DFT results

At the HSE06 level, SnZnSSe (#186) shows a formation energy of -0.5 eV/atom.
According to PBEsol, intermetallic Ti5Co2 (#15) has a formation energy of -0.2 eV/atom.
At the r²SCAN+rVV10 level, intermetallic PtCuAl2 (#67) shows a formation energy of -0.6 eV/atom.
According to r2SCAN, MnIn12 (Im-3) has a formation energy of 0.0 eV/atom.
At the r2SCAN level, HgN2 (mercury nitride) (#12) shows a formation energy of 0.1 eV/atom.
According to PET-OMAD-S (machine-learned potential), ordered Mg0.2Hg0.4Zn0.4S (#20) has a formation energy of -0.7 eV/atom.
At the rev-vdW-DF2 level, CdAs2S4 (#166) shows a formation energy of -0.3 eV/atom.
At the r2SCAN level, NaMoIn2F6 (sodium molybdenum indium fluoride) (#225) shows a formation energy of -2.4 eV/atom.
According to LAK, ordered Ga0.625Al0.375Sb (#160) (remark: doubtful: it includes the strain energy of another functional's geometry) has a formation energy of -0.3 eV/atom.
At the WC level, BaGa2GeO6 (#148) (R-3 order with 33% unlike pairs) (remark: doubtful: it includes the strain energy of another functional's geometry) shows a formation energy of -2.1 eV/atom.
According to MACE-MPA-0 (machine-learned potential), Mg4TiSnO8 (P-1) has a formation energy of -2.6 eV/atom.
According to MACE-MPA-0 (machine-learned potential), Gd6GeTe3Se2 (#12) (remark: not the ground state) has a formation energy of -1.5 eV/atom.